Simulation summary

formula & case & method & remark & result \\
\hline
methyl-functionalized amorphous SiO$_{2}$ (model of SiOCH) with 2.8 Si-CH$_{3}$/nm² and 1.4 OH/nm² & reaction MeSO3H → O3SMe* + H* (by O-H scission, opening one of the surface's Si-O bonds; MeSO3H = methanesulfonic acid), 10 Pa gas pressure, 1.45 nm² cell & transition-state theory on r2SCAN+rVV10 & this method missed its lab check on sticking probabilities; one patch of a glass that a learned potential made; the slab may have a lower form; with estimated vibrations & log10(A / s⁻¹) for the reaction from the adsorbed state at 250 °C 12.3; common logarithm of the forward reaction rate coefficient (per second, from the adsorbed state) at 250 °C -2.0 \\
amorphous Al2O3 with 7.2 OH per nm² & reaction O-H* + MoCl5 → O-MoCl4* + HCl at a full inhibitor layer of benzenethiol (bound by PhSH + OH* → C6H5S* + H2O; 2.7 per nm²), less one molecule per cell,, 1.11 nm² cell, gas at 10 Pa & transition-state theory on r2SCAN+rVV10 & not checked against measurements; one patch of a glass that a learned potential made; the slab has a lower form; with estimated vibrations & log10(A / s⁻¹) for the reaction from the adsorbed state at 400 °C 13.2; common logarithm of the forward reaction rate coefficient (per second, from the adsorbed state) at 400 °C 2.8 \\
bare Mo(110) & reaction Ru(EtCp)2 → Ru(EtCp)* + EtCp* (Ru(EtCp)2 = bis(ethylcyclopentadienyl)ruthenium) at a full inhibitor layer of butylphosphonic acid (bound by BuPO3H2 → PC4H10O3* + ½ H2; 5.9 per nm²), 1.54 nm² cell, gas at 10 Pa & transition-state theory on r2SCAN+rVV10 & not checked against measurements; a structure isn't fully relaxed; a surface atom is drawn up, over an unknown barrier; from a constrained structure, not a true saddle; its electronic state is in doubt; with estimated vibrations & log10(A / s⁻¹) for the reaction from the adsorbed state at 250 °C 12.9; common logarithm of the forward reaction rate coefficient (per second, from the adsorbed state) at 250 °C -76.1 \\
Ru(0001) (clean surface) & reaction [C5HF6O2]* + HfCp(NMe2)3 → NMe2* + [C5HF6O2]Hf(C5H5)(NMe2)2* (HfCp(NMe2)3 = (cyclopentadienyl)tris(dimethylamido)hafnium) at a full inhibitor layer of hexafluoroacetylacetone (enol) (bound by Hhfac → C5HO2F6* + ½ H2; 2.5 per nm²), 10 Pa gas pressure, 1.57 nm² cell & transition-state theory on r2SCAN+rVV10 & not checked against measurements; from a constrained structure, not a true saddle; with estimated vibrations & log10(A / s⁻¹) for the reaction from the adsorbed state at 250 °C 8.4; common logarithm of the forward reaction rate coefficient (per second, from the adsorbed state) at 250 °C -28.8 \\
amorphous Si3N4 with 4.3 NH2 and 4.3 NH per nm² & reaction NH2* + butanal → N=C4H8* + H2O, 1.16 nm² cell, gas at 10 Pa & transition-state theory on r2SCAN+rVV10 & this method missed its lab check on sticking probabilities; its edge-sharing tetrahedra may be unusually reactive; one patch of a glass that a learned potential made; the slab has a lower form; with estimated vibrations & log10(A / s⁻¹) for the reaction from the adsorbed state at 250 °C 11.2; common logarithm of the forward reaction rate coefficient (per second, from the adsorbed state) at 250 °C -3.0 \\